{"compound": "Sc2WRe3", "space_group": "P63/mmc, no. 194", "system": "(10-12) slab", "method": "DFT-r2SCAN", "surface formation energy [J/m²]": 2.83}